{"formula": "Al4 Nb2 Sc1 (101)", "sg": "No. 139", "case": "half a layer of Sc termination above Nb", "xc": "r²SCAN", "surface energy σ [J/m^2]": 1.94}
{"formula": "strontium selenate", "sg": "No. 14", "case": "nitrogen on the oxygen site (NO), 4e Wyckoff site, (x, y, z) = (0.33, 0.61, 0.02)", "xc": "r²SCAN with HSE06 band edges", "remark": "further charges may be stable", "zero-phonon line energy E_ZPL for capture of a hole by the defect with charge -1 [eV]": 3.33, "structural relaxation energy after a defect of charge -1 captures a hole [eV]": 1.71, "mean energy of the phonons coupled to hole capture by a centre of charge -1 [meV]": 48, "classical barrier for nonradiative hole capture in charge state -1 [eV]": 0.39, "emission peak energy for radiative hole capture in charge state -1 [eV]": 1.63, "full width at half maximum of the emission band at 300 K for hole capture at charge -1 [eV]": 0.79}
{"formula": "ScMg0.5Al0.5", "sg": "Pm-3m", "case": "random alloy", "xc": "r²SCAN", "ΔE_mix [meV per atom]": -23.7, "solid-solution interaction parameter W [eV per shared site]": -0.189, "spin magnetisation per atom [μ_B/atom]": 0.00, "calculated density [g cm⁻³]": 2.79, "deviation from Vegard's law, (V − V_Vegard)/V_Vegard [%]": -0.7}
{"formula": "Bi2 F2 O9 Rb2 Se3", "sg": "No. 8", "case": "barium on the rubidium site (BaRb), 2a (0.42, 0, 0.34), allowed μi giving the lowest defect ΔHf", "xc": "r²SCAN with HSE06 band edges", "remark": "further charges may be stable", "midgap formation energy [eV]": 0.40}
{"formula": "BiAsTe3", "sg": "P21/m", "case": "(10-1) surface, ending in 2 Te over As, from the bulk band edges", "xc": "r²SCAN+rVV10", "ionization potential [eV]": 5.14}
{"formula": "Ga4 Mg1 O7", "sg": "No. 15", "case": "manganese on the magnesium site (MnMg)", "xc": "HSE", "(+2/+1) CTL above the VBM [eV]": 0.05, "(+2/+1) CTL below the CBM [eV]": 4.46, "(+1/0) CTL above the VBM [eV]": 2.32, "(+1/0) CTL below the CBM [eV]": 2.18}
{"formula": "Ruddlesden-Popper Ba2ZrO4", "sg": "I4/mmm", "case": "La on Ba's site, in the growth that favours it most", "xc": "r²SCAN with HSE06 band edges", "remark": "further charges may be stable", "E_form at the VBM (q = +1) [eV]": -3.58, "E_form at the VBM (q = 0) [eV]": 1.02}
{"formula": "orthorhombic NiGe", "sg": "Pnma", "case": "(101) surface, ending in Ge over Ge and 2 Ni", "xc": "r²SCAN", "surface energy σ [J/m^2]": 1.50}
{"formula": "Ag2 Al1 In1 O4", "sg": "No. 164", "case": "nitrogen on the oxygen site (NO), Wyckoff position 2d (1/3, 2/3, 0.09)", "xc": "DD-RSH-CAM", "remark": "further charges may be stable", "(0/-1) CTL above the VBM [eV]": 1.67, "(0/-1) CTL below the CBM [eV]": 1.09}
{"formula": "Mg1 O4 Ru1 (100)", "sg": "No. 30", "case": "O termination above O and Ru", "xc": "r²SCAN", "work function φ [eV]": 7.48}
{"formula": "Li1 Mo4 Nd2 O16 Tl1", "sg": "No. 15", "case": "magnesium on the neodymium site (MgNd)", "xc": "r²SCAN with HSE06 band edges", "remark": "further charges may be stable", "N_unpaired (excluding 4f, q = 0)": 1, "N_unpaired (excluding 4f, q = -1)": 0.00}
{"formula": "beta-magnesium pyrovanadate (001)", "case": "O termination above O, Mg and V", "xc": "r²SCAN", "change in distance of the outermost O atoms from the slab midplane on relaxation [Å]": 0.08}
{"formula": "O12 S3 Zn1 Zr1 (112̄0)", "sg": "No. 161", "case": "4 O termination above S and S", "xc": "r²SCAN", "surface energy σ [J/m^2]": 0.70}
{"formula": "In2 O1 Y6 (110)", "sg": "No. 225", "case": "half a layer of Y termination above Y₂In₂O", "xc": "r²SCAN", "surface energy σ [J/m^2]": 1.09}
{"formula": "rutile stannic oxide", "sg": "No. 136", "case": "aluminum on the tin site (AlSn)", "xc": "HSE", "zero-phonon transition energy for electron capture by the q = 0 defect [eV]": 2.13, "lattice reorganization energy λ (e⁻ capture, initial q = 0) [eV]": 1.33, "mean phonon energy Eph for capture of an electron by the 0 charge state [meV]": 54, "HR factor S, lower limit (e⁻ capture, charge state 0)": 24.5, "classical barrier for nonradiative electron capture in the 0 charge state [eV]": 0.12, "PL peak position for radiative electron capture by the 0 charge state [eV]": 0.79}
{"formula": "I6 Li2 O18 Pt1", "sg": "No. 143", "xc": "r²SCAN", "E_f [eV atom⁻¹]": -0.56}